First-principles data

BeZn2S3 (P3m1, trigonal), at p = 1 GPa by PBEsol+U+D3(BJ)-ATM → lowest zone-center optical phonon frequency (negative if imaginary) 63.20 cm-1, mean electronic dielectric constant ε_∞ 5.700, long-wavelength index of refraction (isotropic average) 2.388, optical birefringence (extraordinary minus ordinary) 0.029
NaIrSe2 (P-3m1, trigonal) by WC → computed E_g (direct) 0.839 eV